Computed values

Q: What does r2SCAN with HSE06 band edges give for the point defect Mo$_{i}$ in wurtzite AlN in #186 (remark: a lower state may be missing; less sure for a partly filled d or f shell; a charge may not be stable; an unsure finite-size correction; the host's gap may be too narrow; the guest may have taken a host atom's site)?
A: The transition level (+5/+4) above E$_v$ is 0.10 eV and the transition level (+5/+4) below E$_c$ is 5.50 eV.

Task: estimate the r2SCAN+rVV10 result for bis(ethylcyclopentadienyl)ruthenium adsorbed on a full inhibitor layer of CF3COOH (bound by CF3COOH → C2O2F3* + ½ H2; 5.6 per nm²), less one molecule per cell, on bare TiN(100) (1.78 nm² cell).
Answer: shortest hydrogen–fluorine distance, from the molecule to an inhibitor 2.39 Å, precursor Ru height relative to the top of the undisturbed layer (highest heavy atom) 2.8 Å and net Bader charge on the adsorbed molecule 0.28 e

Task: estimate the r2SCAN+rVV10 result for hydroxylated monoclinic HfO2(-111), with 2.3 terminal OH and 2.3 bridging OH per nm², after adsorbing 3.1 HCl per nm² (1.31 nm² cell) (remark: a rebuilt layer, which a real surface needn't reach).
Answer: valence band edge of the slab, referenced to the vacuum level -7.27 eV and E$_{LUMO}$ − E$_{vac}$ of the slab -2.71 eV

Task: estimate the r²SCAN result for an O atom (bonded to 3 Ga; 3.15 Å from the defect) at interstitial H (charge +1; as a hydroxyl; nearest metals Zn at 2.3 Å, Zn at 2.4 Å, Ga at 2.5 Å, Ga at 2.8 Å and In at 3.2 Å) in amorphous InGaZnO4 (cooled at 270 K/ps) (remark: not checked against measurements; a learned potential made the glass; without the cell's charged background, about 0.2 eV higher per unit of positive charge; with the core hole its sign may differ).
Answer: O 1s binding energy shift in the initial-state approximation, relative to the O mean in the pristine film 0.93 eV and initial-state contribution to the O 1s binding energy shift, referenced to the same atom with no defect present 0.40 eV

Q: What does HSE06 ΔSCF on r2SCAN+rVV10 geometries give for a surface O atom (bonded to 3 Ti; 3.5 Å below the surface's top heavy atom) of hydroxylated (001) surface of anatase TiO$_2$ with 4.7 terminal OH groups per nm² (remark: the real surface's full reconstruction is left out)?
A: The vacuum-referenced O 1s core-level binding energy calibrated against one experimental peak is 535.73 eV.

Task: estimate the HSE result for missing O atom with Cl added, near the boundary of amorphous SiO$_2$ on amorphous InGaZnO$_4$ (1.3 angstroms inside the InGaZnO$_4$ (amorphous) from interface 1) (remark: one site in one model; shallow levels aren't counted).
Answer: charge state stable throughout the band gap of amorphous InGaZnO$_4$ 1 e

Q: What does r²SCAN give for a Zn atom (with a share of the trapped electrons; neighbours O at 1.92, 2.01 and 2.09 Å; nearest metal In at 2.65 Å; 4.87 Å from the defect) at interstitial H (charge -1; as a hydroxyl; nearest metals In at 2.6 Å, In at 2.8 Å, Zn at 2.8 Å, In at 2.9 Å and Zn at 3.0 Å) in a-In–Ga–Zn–O with cation ratio In:Ga:Zn = 4:2:3 (remark: such values missed their lab check; a learned potential made the glass; it may ionize in a larger cell; metals trap two of the electrons, and in HSE06 such forms are almost never as stable as charge +1)?
A: The ⁶⁷Zn C_Q is -17.9 MHz and the asymmetry η$_Q$ of the quadrupole coupling tensor is 0.65.

Q: What does r2SCAN with semicore states give for an O atom (bonded to 1 Ga and 3 Zn at 1.89 to 2.07 Å) in a-In–Ga–Zn–O with cation ratio In:Ga:Zn = 1:1:2 (quenched sample no. 5, free of defects) (remark: such values missed their lab check; a learned potential made the glass)?
A: The ¹⁷O quadrupole coupling constant (C_Q) is -2.89 MHz.

Q: What does r2SCAN+rVV10 give for the band of the up-and-down vibration of H bonded to three Mo (mixed with the in-plane vibration of H bonded to three Mo; 2 modes per cell) at the reacting site after the step H2 → H* + H* (H2 dissociates at a bond to H) on Mo(110) (clean) (simulation cell of 1.1 nm²) (remark: the product may have lower forms)?
A: The contribution of the assigned motion to the band is 68 %.

Q: What does rev-vdW-DF2//r2SCAN+rVV10 give for the etch step *AlF + HCl(g) → *AlF-Cl + H (on 1 O) (HCl splitting its H-Cl bond) on a-Al$_2$O$_3$ with 7.2 F atoms/nm² (at a site with one Al that starts bonded to F at 1.78, O at 1.80, O at 1.88, O at 1.88 and O at 1.88 Å, 1.11 nm² cell) (remark: not checked against measurements; one patch of a glass that a learned potential made; one site of one small amorphous model; the surface is metastable, as it has a lower form)?
A: The energy of adsorption before reaction (negative = favourable) is -0.64 eV.

Q: What does rev-vdW-DF2 give for D022 Al3Ta in I4/mmm?
A: The nearest-neighbour Al-Al distance is 2.720 Å and the nearest Al–Ta separation is 2.720 Å.

Q: What does scalar-relativistic CCSD(T) give for a two-atom system of uncharged S and Ta in free space (lowest state found, E(AB) − E(A) − E(B)) (remark: not checked against measurements; lacks spin-orbit coupling, which matters here)?
A: The interaction energy ΔE$_{int}$ at 0.9 Å is 198.4 eV, the interaction energy ΔE$_{int}$ at 1 Å is 124.5 eV, the interaction energy ΔE$_{int}$ at 1.2 Å is 50.11 eV, the interaction energy ΔE$_{int}$ at 1.3 Å is 31.40 eV, the interaction energy ΔE$_{int}$ at 1.4 Å is 17.97 eV and the interaction energy ΔE$_{int}$ at 1.5 Å is 9.026 eV.

Q: What does transition-state theory with Eckart tunneling on r2SCAN-D4//ωB97X-D3(BJ) give for the gas-phase reaction Hf(CH3)2Cp2 + Si(NH2)4 → Hf(NHSi(NH2)3)(CH3)2Cp + CpH (second reactant: a molecular model of an amino group; surface modeled: silicon nitride) (remark: not checked against measurements; another of the model's groups binds in the highest saddle, which may lie too low)?
A: The log10 of the high-pressure-limit rate constant (cm³ molecule⁻¹ s⁻¹) at 100 °C is -26.4, the log10 of the high-pressure-limit rate constant (cm³ molecule⁻¹ s⁻¹) at 200 °C is -24.3, the log10 of the high-pressure-limit rate constant (cm³ molecule⁻¹ s⁻¹) at 300 °C is -22.9 and the log10 of the high-pressure-limit rate constant (cm³ molecule⁻¹ s⁻¹) at 400 °C is -21.9.

Task: estimate the HSE result for orthorhombic Al$_2$Ti in #65 (at the r2SCAN equilibrium geometry, lattice constants ordered a < c < b).
Answer: G/A (ballistic) across (111) 0.415 ×10¹⁵ S/m²

Task: estimate the r2SCAN+rVV10 result for bare W(110) with adsorbed Ru(acac)3 (coverage 0.67 per nm², reacted: split into RuC10H14O4 (on W) and C5H7O2 (on W), 2 Ru-O bonds opened) (remark: this method missed its lab check; other products may be lower).
Answer: reactive adsorption energy from the gas (negative if exothermic) -7.27 eV

Task: estimate the r2SCAN+rVV10 result for single Cd atom on bicrystalline freestanding monolayer h-BN, 21.8° tilt boundary, 5-7 ring structure with B-B bonds (transition state for permeation through the layer).
Answer: height above the mid-plane of the sheet 0.36 Å, net Bader charge of Cd 0.60 e, Hirshfeld magnetic moment of Cd 0.00 Bohr magnetons, total spin moment M$_{tot}$ 0 Bohr magnetons, minimum Cd–N separation 1.98 Å and minimum Cd–B separation 1.99 Å